First-principles data

ωB97M-V//PBE0-D3(BJ) predicts that the gas-phase reaction Sr(NEt2)2 → Sr(NHEt)(NEt2) + C2H4 (remark: not checked against measurements) has a Gibbs free energy of reaction at 500 K and 1 bar of 2 kJ mol⁻¹ and a Gibbs free energy of reaction at 700 K and 1 bar of -32 kJ mol⁻¹.
ωB97M-V//PBE0-D3(BJ) predicts that the gas-phase reaction Co(triaz)3 → Co(triaz)2 + triaz (triaz: 1,3-diisopropyltriazenido) (remark: not checked against measurements; the functionals disagree widely; a ground state's spin is unsure) has a Gibbs free energy of reaction at 500 K and 1 bar of 46 kJ mol⁻¹ and a Gibbs free energy of reaction at 700 K and 1 bar of -13 kJ mol⁻¹.